First-principles data

With DFT-r2SCAN, we obtain for the Sc-Ni-Al compound ScNi4Al3 (R-3m, No. 166) a bare Drude plasma energy of 5.14 eV, a smallest principal Drude plasma energy ħω_p of 4.83 eV, a lowest volume plasmon energy E_p of 16.41 eV, a −ε_1/ε_2 at 633 nm of 0.13, a fraction of incident sunlight absorbed by an opaque specimen of 41 % and a VLT (10 nm film) of 34 %. Calculations on BaPt2CuGa4 (R-3m) with DFT-r2SCAN yield a bare Drude plasma energy of 5.41 eV, a smallest principal Drude plasma energy ħω_p of 2.91 eV, a lowest volume plasmon energy E_p of 12.51 eV, a −ε_1/ε_2 at 633 nm of 0.48, a fraction of incident sunlight absorbed by an opaque specimen of 38 % and a VLT (10 nm film) of 37 %. With DFT-r2SCAN, we obtain for the Ba-Au-Al compound BaAuAl2 (Cmcm, No. 63) a bare Drude plasma energy of 4.07 eV, a smallest principal Drude plasma energy ħω_p of 3.14 eV, a lowest volume plasmon energy E_p of 8.66 eV, a −ε_1/ε_2 at 633 nm of 0.04, a fraction of incident sunlight absorbed by an opaque specimen of 46 % and a VLT (10 nm film) of 35 %. With DFT-r2SCAN, we obtain for Tb3Ni7B2 (P63/mmc) a bare Drude plasma energy of 2.61 eV, a smallest principal Drude plasma energy ħω_p of 2.55 eV, a lowest volume plasmon energy E_p of 15.34 eV, a −ε_1/ε_2 at 633 nm of 0.20, a fraction of incident sunlight absorbed by an opaque specimen of 40 % and a VLT (10 nm film) of 23 %. Calculations on ScIrCuAl (F-43m) with DFT-r2SCAN yield a bare Drude plasma energy of 5.60 eV, a lowest volume plasmon energy E_p of 15.78 eV, a −ε_1/ε_2 at 633 nm of 0.30, a fraction of incident sunlight absorbed by an opaque specimen of 43 %, a VLT (10 nm film) of 44 % and a mean imaginary dielectric constant ε₂ due to interband transitions at wavelengths of 800 to 2500 nm of 27. Calculations on the Ti-Ga-Al compound Ti3Ga2Al3 (Pmmm, No. 47) with DFT-r2SCAN yield a bare Drude plasma energy of 3.95 eV, a smallest principal Drude plasma energy ħω_p of 3.48 eV, a lowest volume plasmon energy E_p of 16.41 eV, a fraction of incident sunlight absorbed by an opaque specimen of 45 %, a VLT (10 nm film) of 23 % and a width of the energy range where the principal components of Re ε differ in sign of 0.00 eV. With DFT-r2SCAN, we obtain for HfNiAl2 (Cmcm) a bare Drude plasma energy of 3.63 eV, a smallest principal Drude plasma energy ħω_p of 3.30 eV, a lowest volume plasmon energy E_p of 17.47 eV, a fraction of incident sunlight absorbed by an opaque specimen of 45 %, a VLT (10 nm film) of 22 % and a width of the energy range where the principal components of Re ε differ in sign of 0.00 eV. Calculations on the Mg-Au-Zn compound MgAuZn3 (P21/m, No. 11) with DFT-r2SCAN yield a bare Drude plasma energy of 6.04 eV, a smallest principal Drude plasma energy ħω_p of 5.62 eV, a lowest volume plasmon energy E_p of 10.99 eV, a −ε_1/ε_2 at 633 nm of 0.93, a fraction of incident sunlight absorbed by an opaque specimen of 22 % and a VLT (10 nm film) of 17 %. Calculations on the Ga-Al compound Ga6Al (P4/mmm, No. 123) with DFT-r2SCAN yield a bare Drude plasma energy of 9.31 eV, a smallest principal Drude plasma energy ħω_p of 8.68 eV, a lowest volume plasmon energy E_p of 13.95 eV, a −ε_1/ε_2 at 633 nm of 1.9, a fraction of incident sunlight absorbed by an opaque specimen of 12 % and a VLT (10 nm film) of 7 %. With DFT-r2SCAN, we obtain for BaPt3In2 (P6/mmm) a bare Drude plasma energy of 5.17 eV, a smallest principal Drude plasma energy ħω_p of 3.14 eV, a lowest volume plasmon energy E_p of 11.14 eV, a −ε_1/ε_2 at 633 nm of 0.80, a fraction of incident sunlight absorbed by an opaque specimen of 35 % and a VLT (10 nm film) of 38 %. With DFT-r2SCAN, we obtain for the Sr-Mg-Au-Zn compound Sr2MgAu2Zn (Ibam, No. 72) a bare Drude plasma energy of 4.35 eV, a smallest principal Drude plasma energy ħω_p of 2.89 eV, a lowest volume plasmon energy E_p of 4.04 eV, a width of the transparency window above the plasmon of 0.00 eV, a −ε_1/ε_2 at 633 nm of 0.47 and a fraction of incident sunlight absorbed by an opaque specimen of 34 %. Calculations on the Y-Rh-Ga compound Y3Rh2Ga (P4/mmm, No. 123) with DFT-r2SCAN yield a bare Drude plasma energy of 4.33 eV, a smallest principal Drude plasma energy ħω_p of 4.08 eV, a lowest volume plasmon energy E_p of 12.51 eV, a −ε_1/ε_2 at 633 nm of 0.29, a fraction of incident sunlight absorbed by an opaque specimen of 42 % and a VLT (10 nm film) of 35 %. With DFT-r2SCAN, we obtain for VCrB4 (P6/mmm) a bare Drude plasma energy of 3.52 eV, a smallest principal Drude plasma energy ħω_p of 3.10 eV, a lowest volume plasmon energy E_p of 10.05 eV, a −ε_1/ε_2 at 633 nm of 0.21, a fraction of incident sunlight absorbed by an opaque specimen of 40 % and a VLT (10 nm film) of 25 %. Calculations on the Ca-Pd-Zn compound Ca4Pd3Zn (I4/mcm, No. 140) with DFT-r2SCAN yield a bare Drude plasma energy of 2.86 eV, a lowest volume plasmon energy E_p of 7.27 eV, a −ε_1/ε_2 at 633 nm of 0.80, a fraction of incident sunlight absorbed by an opaque specimen of 37 %, a VLT (10 nm film) of 42 % and a width of the energy range where the principal components of Re ε differ in sign of 0.00 eV. With DFT-r2SCAN, we obtain for the Sm-Tl compound Sm3Tl5 (Cmcm, No. 63) a bare Drude plasma energy of 2.92 eV, a smallest principal Drude plasma energy ħω_p of 2.73 eV, a lowest volume plasmon energy E_p of 11.17 eV, a −ε_1/ε_2 at 633 nm of 0.13, a fraction of incident sunlight absorbed by an opaque specimen of 40 % and a VLT (10 nm film) of 22 %. Calculations on the Nb-Mn-Ru compound Nb3Mn2Ru (P4/mmm, No. 123) with DFT-r2SCAN yield a bare Drude plasma energy of 4.39 eV, a smallest principal Drude plasma energy ħω_p of 3.79 eV, a lowest volume plasmon energy E_p of 10.78 eV, a fraction of incident sunlight absorbed by an opaque specimen of 40 %, a VLT (10 nm film) of 10 % and a width of the energy range where the principal components of Re ε differ in sign of 0.00 eV.